First-principles data

Within r2SCAN, Ba2TlNbO6 (R-3) (+0.8% uniaxial strain along [0001]) is found to have a strain energy of 0.472 meV/atom and a uniaxial stress (tension positive) of 1.280 GPa.

Within EAM (force field), Al₅NiCo₂ (I4mm, no. 107) (uniaxial strain ε = -2.4% along [100]) is found to have a strain energy of 4.726 meV/atom and a uniaxial stress (tension positive) of -5.126 GPa.

Within PET-OMat-S (machine-learned potential), Co₄Fe₂Si₃Ge (Pmm2, no. 25) (uniaxial strain ε = +1% along [001]) is found to have a strain energy of 0.865 meV/atom and a uniaxial stress (tension positive) of 2.243 GPa.

Within SevenNet-0 (machine-learned potential), PtCo₄Mn₃ (P4̄m2, no. 115) (sheared by +1.5% between the [100] and [001] axes) is found to have a strain energy of 0.533 meV/atom and a τ of 0.949 GPa.